First-principles data

amorphous gallium-zinc oxide (1:1 Ga:Zn), O atom (neighbours Ga at 1.94 Å (which has 4 O), Zn at 2.05 Å (4 O), Zn at 2.09 Å (5 O), Zn at 2.10 Å (5 O)), defect-free, quenched sample 1 by LAK ΔSCF on r2SCAN geometries (remark: not checked against measurements; a learned potential made the glass) → core-level O 1s binding-energy shift (relative to its element's mean in the defect-free film) -0.13 eV
α-cristobalite SiO2(101) with 4.9 single silanols per nm², reaction O-SiH(NMe2)2* + H2O + H2O → O-SiH(NMe2)(OH)* + HNMe2 + H2O (co-reactant's ligand exchange; following O-H* + SiH(NMe2)3 → O-SiH(NMe2)2* + HNMe2; the grafted Si is bonded to one O of the surface), 1.63 nm² cell by r2SCAN+rVV10 → H-O distance at the transition state (a bond that the reaction forms) 1.58 Å, H-N distance at the transition state (a bond that the reaction forms) 1.07 Å, Si-O distance at the transition state (a bond that the reaction forms) 2.31 Å, O-H distance at the transition state (a bond that the reaction breaks, shorter of two) 1.01 Å, O-H distance at the transition state (a bond that the reaction breaks, longer of two) 1.58 Å, Si-N distance at the transition state (a bond that the reaction breaks) 1.89 Å
NH2/NH-terminated amorphous Si3N4 (4.3 NH2/nm², 4.3 NH/nm²), reaction Mo(CO)6 → Mo(CO)5* + CO at a full inhibitor layer of butanoic acid (bound by nPrCOOH + NH2* → C4H7O2* + NH3; 4.3 per nm²), 1.16 nm² cell, gas at 10 Pa by transition-state theory on optB88-vdW//r2SCAN+rVV10 (remark: not checked against measurements; its edge-sharing tetrahedra may be unusually reactive; one patch of a glass that a learned potential made; the slab has a lower form; with estimated vibrations) → log10 of the rate constant of the reaction from the adsorbed state in s⁻¹ (250 °C) -11.3
F_O in amorphous In-Ga-Zn-O (In:Ga:Zn = 2:3:1), at an O site originally bonded to Ga at 1.85 Å, Ga at 2.02 Å, In at 2.09 Å, Fermi level at the conduction band minimum, against ½F2 and ½O2 by DD-PBE0 (remark: a learned potential made the glass; not checked against measurements; one site in one model) → formation energy (charge +1) -1.17 eV, formation energy (charge -1) 0.57 eV
the gas-phase dissociative electron attachment e⁻ + Ir(C5Me5)(C2H4) → Ir(C2H4)⁻ + C5Me5 by B2GP-PLYP-D3(BJ)//ωB97X-D3(BJ) (remark: not checked against measurements; a ground state's spin is unsure) → thermochemical threshold energy at 0 K 3.95 eV
MgCd (space group Pmma), axes b < a < c by r2SCAN + Boltzmann transport with electron-phonon scattering (remark: this method missed its lab check) → phonon-limited resistivity at 295 K (along a) 6.49 μΩ cm, phonon-limited resistivity at 295 K (along b) 5.25 μΩ cm, phonon-limited resistivity at 295 K (along c) 7.78 μΩ cm, phonon-limited resistivity at 295 K (from the conductivity's mean over directions) 6.34 μΩ cm, electron mean free path at 295 K, as ρλ over the phonon-limited resistivity 20.2 nm
amorphous form of InGaZnO4, Zn atom (bonded to 3 O; 2.84 Å from the defect) at interstitial H (charge +1; as a hydroxyl; nearest metals In at 2.6 Å, Ga at 2.7 Å, Zn at 2.7 Å, Zn at 2.8 Å and Ga at 3.0 Å) by HSE06 on r2SCAN geometries (remark: such values missed their lab check; a learned potential made the glass) → quadrupole coupling C_Q of ⁶⁷Zn 56.3 MHz
surface step CH2CH(C)O* + O* → CHCH(C)O* + OH* on the (111) face of molybdenum by optB88-vdW//rev-vdW-DF2 (remark: the same calculation in rev-vdW-DF2 missed its lab check) → activation barrier from the separately adsorbed reactants 1.58 eV
scandium trialuminide (space group No. 221), free-standing (110) nanofilm (thickness 1.3 nm), 9 atomic layers, both faces Al-terminated by r2SCAN (remark: this method missed its lab check on elements' work functions) → work function 4.14 eV
gaseous SnF2Br⁻, singlet, anion of: bromodifluorotin by ωB97X-D3(BJ) → harmonic wavenumber (mode 1 of 6 in ascending order) 113 cm-1, harmonic wavenumber (mode 2 of 6 in ascending order) 127 cm-1, harmonic wavenumber (mode 3 of 6 in ascending order) 184 cm-1, harmonic wavenumber (mode 4 of 6 in ascending order) 207 cm-1, harmonic wavenumber (mode 5 of 6 in ascending order) 499 cm-1, harmonic wavenumber (mode 6 of 6 in ascending order) 522 cm-1
CaGa (space group No. 63), r2SCAN structure, axes a < c < b by HSE06 (remark: the lattice has imaginary phonons at 295 K in one or more functionals) → product ρλ of resistivity and mean free path (constant mean free path, along a) 9.57 ×10⁻¹⁶ Ω m², product ρλ of resistivity and mean free path (constant mean free path, along b) 34.1 ×10⁻¹⁶ Ω m², product ρλ of resistivity and mean free path (constant mean free path, along c) 32.9 ×10⁻¹⁶ Ω m², product ρλ of resistivity and mean free path (constant mean free path, from the conductivity's mean over directions) 18.3 ×10⁻¹⁶ Ω m²
dissociation of adsorbed BBr3 into adsorbed BBr2 and Br on W(110) by harmonic transition-state theory on RPBE//rev-vdW-DF2 (remark: the saddle is mainly another motion than the bond's breaking) → log10 of the forward rate constant in s⁻¹ (200 °C) 11.0, log10 of the forward rate constant in s⁻¹ (300 °C) 11.3, log10 of the forward rate constant in s⁻¹ (400 °C) 11.4, log10 of the backward rate constant in s⁻¹ (300 °C, per site at unit coverages) -10.7, log10 of the reaction probability per collision from the gas (300 °C) -6.6